Calculated properties

1. gas-phase dissociative electron attachment e⁻ + MoO2Cl2(OMe2) → MoO2Cl2⁻ + Me2O: PBE0-D3(BJ)//ωB97X-D3(BJ) (remark: not checked against measurements) thermodynamic energy threshold E_thr at 0 K -2.18 eV
2. gas-phase dissociative ionization e⁻ + BMe(OH) → BMe⁺ + OH + 2 e⁻: r2SCAN-D4//ωB97X-D3(BJ) (remark: not checked against measurements) thermodynamic energy threshold E_thr at 0 K 13.83 eV
3. gas-phase electron-impact dissociative ionization e + CuCl(NH2) → Cu(NH2)⁺ + Cl + 2e: r2SCAN-D4//ωB97X-D3(BJ) (remark: not checked against measurements; the double hybrid and the other functionals disagree) thermodynamic energy threshold E_thr at 0 K 11.92 eV
4. gas-phase dissociative electron attachment e⁻ + InMe(dmp) → In(dmp) + CH3⁻, dmp: 3-dimethylaminopropyl: PBE0-D3(BJ)//ωB97X-D3(BJ) (remark: not checked against measurements) thermodynamic energy threshold E_thr at 0 K 1.33 eV
5. gas-phase dissociative electron attachment e⁻ + In(acac) → In + acac⁻, acac: acetylacetonato: CCSD(T)//ωB97X-D3(BJ) (remark: not checked against measurements) thermodynamic energy threshold E_thr at 0 K 1.13 eV
6. gas-phase dissociative electron attachment e⁻ + nPr → C2H4 + CH3⁻, parent molecule: propyl radical: PBE0-D3(BJ)//ωB97X-D3(BJ) (remark: not checked against measurements) thermodynamic energy threshold E_thr at 0 K 1.25 eV
7. dissociative ionization of gaseous Pt(C2H4)(CO)2 to Pt(C2H4)(CO)⁺ + CO + 2e⁻ by electron impact: PBE0-D3(BJ)//ωB97X-D3(BJ) (remark: not checked against measurements) thermodynamic energy threshold E_thr at 0 K 9.80 eV
8. reaction TiF4(PH3)(g) + e⁻ → TiF4(g) + PH3⁺(g) + 2e⁻: ωB97M-V//ωB97X-D3(BJ) (remark: not checked against measurements) thermodynamic energy threshold E_thr at 0 K 10.02 eV
9. reaction MoH2(g) + e⁻ → MoH⁺(g) + H⁻(g) + e⁻: PBE0-D3(BJ)//ωB97X-D3(BJ) (remark: not checked against measurements) thermodynamic energy threshold E_thr at 0 K 9.43 eV
10. gas-phase dissociative electron attachment e⁻ + AsH2(SiMe3) → AsH2 + SiMe3⁻: ωB97M-V//ωB97X-D3(BJ) (remark: not checked against measurements) thermodynamic energy threshold E_thr at 0 K 2.07 eV
11. the gas-phase dissociative electron attachment e⁻ + Co(O)H → CoH⁻ + O: CCSD(T)//ωB97X-D3(BJ) (remark: not checked against measurements; some of this molecule's thresholds have a large triples correction; a ground state's spin is unsure) thermodynamic energy threshold E_thr at 0 K 3.64 eV
12. the gas-phase dissociative ionization e⁻ + ZrF3Cl → ZrF3 + Cl⁺ + 2 e⁻: CCSD(T)//ωB97X-D3(BJ) (remark: not checked against measurements) thermodynamic energy threshold E_thr at 0 K 17.98 eV
13. gas-phase dissociative ionization e⁻ + BH2(OMe) → BH2⁺ + OCH3 + 2 e⁻: CCSD(T)//ωB97X-D3(BJ) (remark: not checked against measurements) thermodynamic energy threshold E_thr at 0 K 14.24 eV
14. gas-phase dissociative ionization e⁻ + BH(NMe2) → B(NMe2) + H⁺ + 2 e⁻: ωB97M-V//ωB97X-D3(BJ) (remark: not checked against measurements) thermodynamic energy threshold E_thr at 0 K 16.31 eV
15. the gas-phase dissociative ionization e⁻ + GaMe2(NCO) → GaMe2 + NCO⁺ + 2 e⁻: PBE0-D3(BJ)//ωB97X-D3(BJ) (remark: not checked against measurements) thermodynamic energy threshold E_thr at 0 K 16.35 eV
16. reaction ZnClBr(g) + e⁻ → ZnCl⁺(g) + Br⁻(g) + e⁻: ωB97M-V//ωB97X-D3(BJ) (remark: not checked against measurements) thermodynamic energy threshold E_thr at 0 K 9.45 eV
17. gas-phase dissociative electron attachment e⁻ + Ru(allyl)I(CO)3 → Ru(allyl)(CO)3 + I⁻: r2SCAN-D4//ωB97X-D3(BJ) (remark: not checked against measurements) thermodynamic energy threshold E_thr at 0 K -0.65 eV
18. reaction CH2OH(g) + e⁻ → CH2(g) + OH⁺(g) + 2e⁻, parent molecule: hydroxymethyl radical: B2GP-PLYP-D3(BJ)//ωB97X-D3(BJ) (remark: not checked against measurements) thermodynamic energy threshold E_thr at 0 K 17.41 eV
19. gas-phase dissociative ionization e⁻ + TaF4(SMe) → TaF3(SMe) + F⁺ + 2 e⁻: PBE0-D3(BJ)//ωB97X-D3(BJ) (remark: not checked against measurements) thermodynamic energy threshold E_thr at 0 K 23.24 eV
20. gas-phase dissociative ionization e⁻ + iBu → CH3CH(CH)CH3 + H⁺ + 2 e⁻, parent molecule: isobutyl radical: ωB97M-V//ωB97X-D3(BJ) (remark: not checked against measurements) thermodynamic energy threshold E_thr at 0 K 18.06 eV
21. gas-phase ion-pair formation e⁻ + SiH3(OEt) → SiH3⁻ + OEt⁺ (rearranged) + e⁻: r2SCAN-D4//ωB97X-D3(BJ) (remark: not checked against measurements) thermodynamic energy threshold E_thr at 0 K 9.50 eV
22. gas-phase electron-impact dissociative ionization e + RuI(CO)3 → Ru(CO)3⁺ + I + 2e: r2SCAN-D4//ωB97X-D3(BJ) (remark: not checked against measurements) thermodynamic energy threshold E_thr at 0 K 10.16 eV
23. dissociative electron attachment to gas-phase RhBr3 yielding Br⁻ and RhBr2: B2GP-PLYP-D3(BJ)//ωB97X-D3(BJ) (remark: not checked against measurements; a ground state's spin is unsure) thermodynamic energy threshold E_thr at 0 K -1.08 eV
24. gas-phase dissociative ionization e⁻ + ScCl2(OEt) → ScCl2⁺ + OEt + 2 e⁻: PBE0-D3(BJ)//ωB97X-D3(BJ) (remark: not checked against measurements; a structure keeps a stray imaginary mode) thermodynamic energy threshold E_thr at 0 K 11.98 eV
25. gas-phase dissociative ionization e⁻ + Hf(NMe2)(OH)2 → Hf(OH)2 + NMe2⁺ + 2 e⁻: r2SCAN-D4//ωB97X-D3(BJ) (remark: not checked against measurements; a ground state's spin is unsure; the ion is taken intact, though it has a lower isomer) thermodynamic energy threshold E_thr at 0 K 12.73 eV
26. the gas-phase dissociative ionization e⁻ + TaMeCl → TaCl⁺ + CH3 + 2 e⁻: PBE0-D3(BJ)//ωB97X-D3(BJ) (remark: not checked against measurements; a ground state's spin is unsure) thermodynamic energy threshold E_thr at 0 K 10.47 eV
27. gas-phase dissociative ionization e⁻ + SiMe2(OMe) → SiMe(OMe)⁺ + CH3 + 2 e⁻: CCSD(T)//ωB97X-D3(BJ) (remark: not checked against measurements) thermodynamic energy threshold E_thr at 0 K 10.14 eV
28. the gas-phase dissociative electron attachment e⁻ + AlCl(OH2) → AlCl⁻ + H2O: PBE0-D3(BJ)//ωB97X-D3(BJ) (remark: not checked against measurements) thermodynamic energy threshold E_thr at 0 K 0.06 eV
29. reaction RhClBr2(g) + e⁻ → RhClBr⁺(g) + Br⁻(g) + e⁻: ωB97M-V//ωB97X-D3(BJ) (remark: not checked against measurements; a ground state's spin is unsure) thermodynamic energy threshold E_thr at 0 K 8.23 eV
30. gas-phase dissociative electron attachment e⁻ + GeH3(iPr) → GeH3⁻ + iPr: B2GP-PLYP-D3(BJ)//ωB97X-D3(BJ) (remark: not checked against measurements) thermodynamic energy threshold E_thr at 0 K 1.50 eV
31. reaction IrOF3(g) + e⁻ → IrOF2⁺(g) + F⁻(g) + e⁻: PBE0-D3(BJ)//ωB97X-D3(BJ) (remark: not checked against measurements) thermodynamic energy threshold E_thr at 0 K 10.10 eV
32. the gas-phase dissociative ionization e⁻ + ZnCl(OAc) → Zn(OAc)⁺ + Cl + 2 e⁻: r2SCAN-D4//ωB97X-D3(BJ) (remark: not checked against measurements) thermodynamic energy threshold E_thr at 0 K 12.49 eV